Computed values

r²SCAN+rVV10 predicts that a loss peak (mostly the Si-O stretch of O bonded to Hf and Si) in the infrared difference spectrum (after less before, reacting groups only, field normal to the surface, 20 cm-1 line width) of the step (O)2Hf(NEtMe)2* + H2O → (O)2Hf(NEtMe)(OH)* + HNEtMe (earlier: Hf(NEtMe)4 binds at O-H and loses NEtMe as HNEtMe, then the grafted group loses NEtMe as HNEtMe to another O-H) on amorphous SiO$_2$ with a surface OH density of 4.1 nm⁻² (1.5 nm² per periodic cell) (remark: not checked against measurements; one small patch, and a learned potential made the glass; the product may have lower forms) has an infrared intensity lost (per cell, as that of one line of the same height) of 43 km/mol.